First-principles data

MACE-MPA-0 (machine-learned potential) gives cubic tin carbide Sn₇C (P4̄3m) a V/N of 29.4 A^3/atom.

optPBE-vdW gives a Ga substitutional on Zn (GaZn) (site 2 of 2) in orthorhombic cesium zinc sulfide Cs₂Zn₃S₄ (Ibam) (site fraction 1/12) (remark: doubtful: it includes the strain energy of another functional's geometry) a substitutional energy of 1.32 eV.

HSE06+D3(BJ) predicts that Te substituting for I (next to 2 Cd) in CdZnI4 (P-4m2) (1 in 16) has a theoretical maximum gap around the Fermi energy of 1.442 eV, a theoretical E_LUMO − E_HOMO of 1.133 eV, a total spin magnetic moment of the cell of 1 μ_B and a maximum local spin moment of 0.606 μ_B.

HSE gives hexagonal Si₂W (P6₂22) a theoretical E_gap of 0.46 eV. When Si2W (hexagonal, P6222) is measured, the band gap is 0.4 eV (film, resistivity vs temperature).

GGA-PBEsol gives trigonal platinum bismuth telluride Pt₃Bi₄Te₂ (P31m) a lowest ω_opt(Γ) (< 0 if imaginary) of 50.37 cm-1.

GGA-PBEsol gives the (010) surface of Co7Ga3 (C2/m) (8.1 Å film) a specific surface energy of 2.02 J/m².

GGA-PBEsol gives tetragonal barium palladium gallium antimonide Ba₂Pd₄GaSb₃ (P4̄m2) a DOS within ~0.4 eV of EF of 0.539 states/eV per atom.

r²SCAN gives a (001) film of TiPt4 (about 14 Å thick (on the ordered crystal's own axes), with Ni for the outermost Pt) a DOS within ~0.2 eV of EF of 0.858 states/eV per atom.